Computed values

Task: estimate the r²SCAN+rVV10 result for CrPSe3 in Pnma.
Answer: opposite-spin valence band edge below the VBM 0.21 eV and spin splitting between the conduction band edges 0.04 eV